DFT results

We ran harmonic transition-state theory on optB88-vdW//rev-vdW-DF2 on the reaction AlH3(N(CH3)3)* → AlH2(N(CH3)3)* + H* on Ru(0001) precovered with 1.3 hfac per nm² (1.59 nm² cell, hfac: hexafluoroacetylacetonate) (remark: the same calculation in rev-vdW-DF2 missed its lab check on clean surfaces' barriers; may be too fast, as any rise to the separated fragments isn't counted) and found that its log10 of the reactive uptake coefficient at 300 °C, excluding site blocking by the layer is 0.0. We ran harmonic transition-state theory on RPBE//rev-vdW-DF2 on the elementary step CoH(PF3)4* → Co(PF3)4* + H* over Co/Si-terminated CoSi(100) with 20.5 Co adatoms per nm² (surface cell area 1.56 nm²) (remark: may be too fast, as any rise to the separated fragments isn't counted) and found that its log10 of the reactive sticking coefficient at 300 °C is -15.4. When the surface reaction Rh(hfac)(CO)2* -> Rh(hfac)(CO)* + CO* over the (211) facet of Rh precovered with 5.6 Al per nm² (1.78 nm² cell, hfac: hexafluoroacetylacetonate) is calculated with harmonic transition-state theory on RPBE//rev-vdW-DF2 (remark: may be too fast, as any rise to the separated fragments isn't counted), the log10 of the reactive sticking coefficient at 300 °C is 0.0. When the reaction Rh(CH2CHCH2)(CO)2* → Rh(CH2CHCH2)(CO)* + CO* on Si-terminated MnP-type RhSi(011) (axes b < a < c) precovered with 7.6 CH3 per nm² (1.58 nm² cell) is calculated with harmonic transition-state theory on RPBE//rev-vdW-DF2 (remark: the barrier may be far too high, as the path may not begin at the reactant's lowest pose; the layer rearranges into a higher form than its reference, and a lower one may exist; the search may have missed a lower arrangement of the layer; may be too fast, as any rise to the separated fragments isn't counted), the log10 of the reactive uptake coefficient at 300 °C, excluding site blocking by the layer is -37.4. When adsorbed Si3H8 splitting into adsorbed SiH3SiH2 and adsorbed SiH3 on the Si-terminated (111) facet of NiSi2, precovered with 5.2 CH2CHCH2 nm⁻² (surface cell area 1.15 nm²) is calculated with harmonic transition-state theory on RPBE//rev-vdW-DF2 (remark: the layer has a lower arrangement that the search missed; the surface itself rearranges; the search may have missed a lower arrangement of the layer; no saddle, and the path may rise further), the log10 of the reactive uptake coefficient at 300 °C, excluding site blocking by the layer is -31.8. We ran harmonic transition-state theory on rev-vdW-DF2 on the reaction Al(CH3CH(CH2)CH3)3* → Al(CH3CH(CH2)CH3)2* + CH3CH(CH2)CH3* on Al/Ni-terminated NiAl(110) precovered with 7.3 CO per nm² (1.64 nm² cell) (remark: this method missed its lab check on clean surfaces' barriers; the barrier may be far too high, as the top wasn't joined to the reactant; any barrier to entering the layer is left out; no saddle, as the path falls straight to the products; may be too fast, as any rise to the separated fragments isn't counted) and found that its log10 of the reactive uptake coefficient at 300 °C, excluding site blocking by the layer is -9.0. We ran harmonic transition-state theory on rev-vdW-DF2 on the reaction Cu(dmap)2* → Cu(CH3N(CH3)CH2C(CH3)O)(dmap)* + H* on Al-terminated θ-CuAl2(001) precovered with 2.7 CH3CH(CH2)CH3 per nm² (1.83 nm² cell, dmap: 1-dimethylamino-2-propoxide) (remark: this method missed its lab check on clean surfaces' barriers; the surface itself rearranges; the search may have missed a lower arrangement of the layer; any barrier to entering the layer is left out; may be too fast, as any rise to the separated fragments isn't counted) and found that its log10 of the reactive uptake coefficient at 300 °C, excluding site blocking by the layer is 0.0. When the surface reaction SiHCl3_ad → SiCl3_ad + H_ad on Si-terminated MoSi2(112) (tetragonal phase) in the presence of 6.5 coadsorbed Br per nm² (surface cell area 1.24 nm²) is calculated with harmonic transition-state theory on optB88-vdW//rev-vdW-DF2 (remark: the same calculation in rev-vdW-DF2 missed its lab check on clean surfaces' barriers; the layer has a lower arrangement that the search missed; the surface itself rearranges; counts from the reactant's rearranged layer; the top may be too high, as its layer is in a higher form than the reactant's; may be too fast, as any rise to the separated fragments isn't counted), the log10 of the reactive uptake coefficient at 300 °C, excluding site blocking by the layer is -14.8. We ran harmonic transition-state theory on RPBE//rev-vdW-DF2 on the reaction TiF4* → TiF3* + F* on Al-terminated γ-TiAl(110) precovered with 3.7 CH3CH(CH2)CH3 per nm² (surface cell area 1.37 nm²) (remark: the surface itself rearranges; may include a further rebuilding of the surface; any barrier to entering the layer is left out; may be too fast, as any rise to the separated fragments isn't counted) and found that its log10 of the reactive uptake coefficient at 300 °C, excluding site blocking by the layer is -13.3. When the reaction Ti(N(CH3)2)2Cl2* → Ti(N(CH3)2)Cl2* + N(CH3)2* on Al-terminated Al3Ti(110) precovered with 17.1 H per nm² (surface cell area 1.4 nm²) is calculated with harmonic transition-state theory on RPBE//rev-vdW-DF2 (remark: the layer rearranges into a higher form than its reference, and a lower one may exist; the search may have missed a lower arrangement of the layer; may be too fast, as any rise to the separated fragments isn't counted), the log10 of the reactive uptake coefficient at 300 °C, excluding site blocking by the layer is -15.9. When the reaction Ni(CH2CHCH2)(Cp)* → Ni(CH2CCH2)(Cp)* + H* on Ni-terminated δ-Ni2Si(100) (axes b < a < c) precovered with 5.7 CH3 per nm² (1.05 nm² cell) is calculated with harmonic transition-state theory on optB88-vdW//rev-vdW-DF2 (remark: the same calculation in rev-vdW-DF2 missed its lab check on clean surfaces' barriers; the layer rearranges into a higher form than its reference, and a lower one may exist; any barrier to entering the layer is left out; may be too fast, as any rise to the separated fragments isn't counted), the log10 of the reactive uptake coefficient at 300 °C, excluding site blocking by the layer is -3.9. When the reaction RhCl3* → RhCl2* + Cl* on Al/Rh-terminated RhAl(110) precovered with 7.9 CH3 per nm² (1.01 nm² cell) is calculated with harmonic transition-state theory on r2SCAN+rVV10//rev-vdW-DF2 (remark: the same calculation in rev-vdW-DF2 missed its lab check on clean surfaces' barriers; any barrier to entering the layer is left out; may be too fast, as any rise to the separated fragments isn't counted), the log10 of the reactive uptake coefficient at 300 °C, excluding site blocking by the layer is 0.0. We ran harmonic transition-state theory on optB88-vdW//rev-vdW-DF2 on HCOOH* → COOH* + H* on Ir(211) precovered with 12.8 F/nm² (surface cell area 1.09 nm²) (remark: the same calculation in rev-vdW-DF2 missed its lab check on clean surfaces' barriers; the layer rearranges into a higher form than its reference, and a lower one may exist; any barrier to entering the layer is left out) and found that its log10 of the reactive uptake coefficient at 300 °C, excluding site blocking by the layer is -6.6. When (CH3)3CNH2* → CH3C(CH2)(CH3)NH2* + H* on Mo(110) precovered with 5.3 I/nm² (surface cell area 1.12 nm²) is calculated with harmonic transition-state theory on rev-vdW-DF2 (remark: this method missed its lab check on clean surfaces' barriers; any barrier to entering the layer is left out; may be too fast, as any rise to the separated fragments isn't counted), the log10 of the reactive uptake coefficient at 300 °C, excluding site blocking by the layer is -6.6. When the reaction Sc(Me-amd)Cp2* → Sc(cyclo[CCHCHCHCH])(Me-amd)(Cp)* + H* on Al/Sc-terminated Al3Sc(111) precovered with 3.4 C2H5 per nm² (2.03 nm² cell, Me-amd: N,N'-dimethylacetamidinate) is calculated with harmonic transition-state theory on RPBE//rev-vdW-DF2 (remark: may be too fast, as any rise to the separated fragments isn't counted), the log10 of the reactive uptake coefficient at 300 °C, excluding site blocking by the layer is -27.9. We ran harmonic transition-state theory on RPBE//rev-vdW-DF2 on the reaction AlH3(N(CH3)3)* → AlH3* + N(CH3)3* on Al/Ir-terminated IrAl(110) precovered with 9.8 F per nm² (surface cell area 1.02 nm²) (remark: the layer has a lower arrangement that the search missed; the surface itself rearranges; counts from the reactant's rearranged layer; the search may have missed a lower arrangement of the layer; may include a further rebuilding of the surface; no saddle was found on the path; may be too fast, as any rise to the separated fragments isn't counted) and found that its log10 of the reactive uptake coefficient at 300 °C, excluding site blocking by the layer is 0.0.